Computed values

Task: estimate the r2SCAN result for the (0001) surface of AlSiSe3 (P-31m).
Answer: E<sub>surf</sub> 0.0 J/m2

Task: estimate the r2SCAN+rVV10 result for a (001) slab of HgIn<sub>4</sub>Te<sub>3</sub> (C2/m, no. 12).
Answer: E<sub>surf</sub> 0.3 J/m2

Task: estimate the r2SCAN result for a (120) slab of Bi<sub>2</sub>WO<sub>6</sub> (bismuth tungstate) (Pca2<sub>1</sub>, no. 29) (remark: perhaps lowered by a distortion).
Answer: E<sub>surf</sub> 0.7 J/m2

Q: What does r2SCAN give for a (131) slab of five-layer Aurivillius Sr<sub>2</sub>Bi<sub>4</sub>Ti<sub>5</sub>O<sub>18</sub> (Aea2, no. 41)?
A: The E<sub>surf</sub> is 1.0 J/m2.

Q: What does r2SCAN give for a (110) slab of Co<sub>2</sub>RuAl (Fm-3m, no. 225)?
A: The E<sub>surf</sub> is 2.4 J/m2.

Q: What does r2SCAN give for a (103) slab of La<sub>3</sub>Ta<sub>2</sub>N<sub>6</sub> (I4/mmm, no. 139)?
A: The E<sub>surf</sub> is 1.5 J/m2.

Q: What does r2SCAN give for a (10-12) slab of ZnTi<sub>4</sub>N<sub>3</sub> (P6<sub>3</sub>/mmc, no. 194)?
A: The E<sub>surf</sub> is 2.0 J/m2.

Q: What does r2SCAN give for a (10-11) slab of HfZr<sub>2</sub> (P6/mmm, no. 191)?
A: The E<sub>surf</sub> is 1.9 J/m2.

Task: estimate the r2SCAN result for a (111) slab of BiReO<sub>4</sub> (Cmcm, no. 63).
Answer: E<sub>surf</sub> 0.9 J/m2

Task: estimate the r2SCAN result for a (12-32) slab of Ba<sub>3</sub>Cr<sub>2</sub>S<sub>6</sub> (R-3c, no. 167).
Answer: E<sub>surf</sub> 0.6 J/m2

Task: estimate the r2SCAN result for a (100) slab of Hf<sub>3</sub>ZrN (Pm, no. 6).
Answer: E<sub>surf</sub> 1.9 J/m2

Task: estimate the r2SCAN+rVV10 result for a (100) slab of SrPd<sub>2</sub>Sn<sub>4</sub> (Cmcm, no. 63).
Answer: E<sub>surf</sub> 1.0 J/m2

Task: estimate the r2SCAN result for a (11-2) slab of Mg(SCN)<sub>2</sub> (magnesium thiocyanate) (C2/m, no. 12).
Answer: E<sub>surf</sub> 0.1 J/m2

Q: What does r2SCAN give for a (201) slab of Sc<sub>4</sub>Pd<sub>2</sub>In<sub>5</sub> (Pbam, no. 55)?
A: The E<sub>surf</sub> is 1.1 J/m2.

Q: What does r2SCAN+rVV10 give for the (11-20) surface of HfZn3 (P63/mmc)?
A: The E<sub>surf</sub> is 1.7 J/m2.

Task: estimate the PBEsol result for a (110) slab of orthorhombic magnesium germanium nitride (Pna2<sub>1</sub>, no. 33).
Answer: E<sub>surf</sub> 1.8 J/m2

Q: What does r2SCAN give for a (11-20) slab of Sr<sub>2</sub>Mg<sub>16</sub>In (R3m, no. 160)?
A: The E<sub>surf</sub> is 0.7 J/m2.

Task: estimate the r2SCAN result for the (11-21) surface of La2Al7 (P-3m1).
Answer: E<sub>surf</sub> 1.0 J/m2

Task: estimate the r2SCAN+rVV10 result for a (211) slab of Au<sub>3</sub>TiTe<sub>4</sub> (P-43m, no. 215).
Answer: E<sub>surf</sub> 0.5 J/m2

Task: estimate the r2SCAN result for a (010) slab of EuRuB<sub>4</sub> (Pbam, no. 55).
Answer: E<sub>surf</sub> 2.4 J/m2

Q: What does PBEsol give for the (10-13) surface of LuHgIn (P63mc)?
A: The E<sub>surf</sub> is 1.1 J/m2.

Q: What does r2SCAN+rVV10 give for the (100) surface of ZrSn2Se4 (Pbam)?
A: The E<sub>surf</sub> is 0.2 J/m2.

Q: What does r2SCAN give for the (110) surface of BaCa2UN4 (Fmm2)?
A: The E<sub>surf</sub> is 1.1 J/m2.

Q: What does r2SCAN give for a (211) slab of Na<sub>6</sub>PdF<sub>8</sub> (Fm-3m, no. 225)?
A: The E<sub>surf</sub> is 0.6 J/m2.